Simulation summary

With LDA, we obtain for orthorhombic antipolar HfO2 (space group No. 61, Pbca) containing strontium on 6.25% and tungsten on 6.25% of its cation sites (stress-free, one quasi-random Hf28Sr2W2O64 cell) (remark: not checked against measurements) a relative energy with respect to the ferroelectric Pca2_1 phase of -17.2 meV per formula unit. Calculations on antipolar orthorhombic ZrO2 (space group Pbca) in which scandium substitutes for 6.25% of the cations and hydrogen for 3.12% of the anions (stress-free, one quasi-random Zr30Sc2O62H2 cell) with LDA (remark: not checked against measurements) yield a relative energy with respect to the ferroelectric Pca2_1 phase of -11.5 meV per formula unit. Calculations on orthorhombic antipolar Hf0.5Zr0.5O2 (space group No. 61, Pbca) containing scandium on 6.25% and tungsten on 3.12% of its cation sites (stress-free, one quasi-random Zr15Hf14Sc2WO64 cell) with r²SCAN (remark: not checked against measurements) yield a relative energy with respect to the ferroelectric Pca2_1 phase of -9.8 meV per formula unit. With GGA-PBEsol, we obtain for La-doped antipolar o-ZrO2 (Pbca), La on 6.25% of cation sites, 1.56% compensating and 3.12% uncompensated V_O as fractions of O sites (stress-free, one quasi-random Zr30La2O61 cell) (remark: not checked against measurements) a relative energy with respect to the ferroelectric Pca2_1 phase of -8.0 meV per formula unit. Calculations on antipolar orthorhombic (Pbca) HfO2 with Sr on 6.25% of the cation sites and Nb on 12.5% of the cation sites (stress-free, one quasi-random Hf26Nb4Sr2O64 cell) with GGA-PBEsol (remark: not checked against measurements) yield a relative energy with respect to the ferroelectric Pca2_1 phase of -13.7 meV per formula unit. Calculations on orthorhombic antipolar HfO2 (space group No. 61, Pbca) containing scandium on 9.38% and vanadium on 9.38% of its cation sites (stress-free, one quasi-random Hf26Sc3V3O64 cell) with LDA (remark: not checked against measurements) yield a relative energy with respect to the ferroelectric Pca2_1 phase of -3.1 meV per formula unit. Calculations on orthorhombic antipolar HfO2 (space group No. 61, Pbca) containing scandium on 6.25% and tungsten on 3.12% of its cation sites (stress-free, one quasi-random Hf29Sc2WO64 cell) with LDA (remark: not checked against measurements) yield a relative energy with respect to the ferroelectric Pca2_1 phase of -17.1 meV per formula unit. With HSE06 on r2SCAN+rVV10 geometries, we obtain for t-Hf0.5Zr0.5O2:K (P42/nmc) with 6.25% K on the cation sublattice and 4.69% charge-compensating V_O on the O sublattice (stress-free, one quasi-random Hf15Zr15K2O61 cell) (remark: the same calculation in r2SCAN+rVV10 missed its lab check; a more distorted form of the stress-free polar phase is lower; the tetragonal cell is distorted, and is tetragonal only on average) a relative energy with respect to the ferroelectric Pca2_1 phase of -56.8 meV per formula unit. Calculations on monoclinic (P21/c) HfO2 with Si on 3.12% of the cation sites and Ce on 3.12% of the cation sites (stress-free, one quasi-random Hf30SiCeO64 cell) with GGA-PBEsol (remark: not checked against measurements) yield a relative energy with respect to the ferroelectric Pca2_1 phase of -51.8 meV per formula unit. Calculations on tetragonal (P42/nmc) HfO2 with Ca on 3.12% of the cation sites and Ta on 6.25% of the cation sites (stress-free, one quasi-random Hf29Ta2CaO64 cell) with r²SCAN (remark: the same calculation in r2SCAN+rVV10 missed its lab check; the tetragonal cell is distorted, and is tetragonal only on average) yield a relative energy with respect to the ferroelectric Pca2_1 phase of 55.6 meV per formula unit. With r²SCAN, we obtain for Si+Sn co-substituted HfO2 with the tetragonal P42/nmc structure (cation-site fractions: 6.25% Si, 6.25% Sn) (stress-free, one quasi-random Hf28Si2Sn2O64 cell) (remark: the same calculation in r2SCAN+rVV10 missed its lab check; the polar phase is strongly distorted; the tetragonal cell is distorted, and is tetragonal only on average) a relative energy with respect to the ferroelectric Pca2_1 phase of -32.9 meV per formula unit. With LDA, we obtain for tetragonal (P42/nmc) Hf0.5Zr0.5O2 with Ca on 3.12% of the cation sites and Ta on 6.25% of the cation sites (stress-free, one quasi-random Zr15Hf14Ta2CaO64 cell) (remark: the same calculation in r2SCAN+rVV10 missed its lab check; the tetragonal cell is distorted, and is tetragonal only on average) a relative energy with respect to the ferroelectric Pca2_1 phase of 32.2 meV per formula unit.